Computed values

Crystal; Symmetry; System; Theory; Remark; Result
La2Pt4AlGe3; P-4m2; neutral Pt vacancy (site 2 of 3), 30-atom cell; HSEsol; doubtful: the cell may not be fully relaxed; N(E) within ~0.4 eV of EF 0.435 states/eV per atom
Pt4Pd3Ni; C2/m; neutral Pt vacancy (next to 3 Ni, 5 Pd and 4 Pt), 32-atom cell; GGA-PBEsol; -; "N(E) within ~0.4 eV of EF 1.505 states/eV per atom; spin polarisation of the electronic states near the Fermi level -17.46 %; total spin magnetic moment of the cell 7.254 μB; highest spin moment of any atom 0.826 μB"
LaRuGe3; I4mm, No. 107; -; rev-vdW-DF2; -; N(E) within ~0.4 eV of EF 0.382 states/eV per atom
TlSe-type InGaSe2; I4/mcm, No. 140; neutral Ga vacancy, 32-atom cell; GGA-PBEsol; -; N(E) within ~0.4 eV of EF 0.396 states/eV per atom
Hf5CuSb3; P63/mcm, No. 193; -; r²SCAN+D3(BJ)-ATM+SOC; -; N(E) within ~0.4 eV of EF 0.500 states/eV per atom
Ba3Ag8; Immm; Pd substituting for Ag (site 3 of 4), 6.25% Pd; HSE; -; N(E) within ~0.4 eV of EF 0.319 states/eV per atom
La8As5P; I-4, No. 82; K substituting for La (9-fold site), 1 in 16; HSE; -; N(E) within ~0.4 eV of EF 0.659 states/eV per atom
MnPd9Au2; P4/mmm, No. 123; -; r²SCAN+rVV10; -; "N(E) within ~0.4 eV of EF 0.930 states/eV per atom; spin polarisation of the electronic states near the Fermi level -14.64 %; highest spin moment of any atom 4.263 μB"